DFT results

At the DFT (r2SCAN) level, BaMg2F6 (space group P4/mmm, No. 123) shows a formation energy per atom of -3.92 eV/atom.